Simulation summary

* Mo(NMe2)4 adsorbed on dried amorphous SiO2, with strained, exposed Si and 1.4 free OH per nm², coverage 0.69 per nm², intact: r²SCAN+rVV10 (remark: the program warned about an electronic state; not fully relaxed; one small patch, and a learned potential made the glass; the surface is metastable, as it has a lower form; at best metastable, as a reacted form is lower in r2SCAN+rVV10) E_def(surface) 3.78 eV, distortion energy of the adsorbate, E_dist,ads 2.12 eV, interaction energy between the distorted adsorbate and distorted surface -8.23 eV, nonlocal correlation contribution to the adsorption energy (dispersion) -0.86 eV
* NF3 on Si(100)-(2×1) where every dimer carries one OH on one atom and one H on the other, the OH always on the same side of the row, coverage 0.85 per nm², intact: r²SCAN+rVV10 (remark: at best metastable, as a reacted form is lower in r2SCAN+rVV10) E_def(surface) 0.02 eV, distortion energy of the adsorbate, E_dist,ads 0.00 eV, interaction energy between the distorted adsorbate and distorted surface -0.25 eV, nonlocal correlation contribution to the adsorption energy (dispersion) -0.15 eV, adsorption ΔZPE 0.02 eV, highest harmonic ν̃ of the adsorbate 1032 cm-1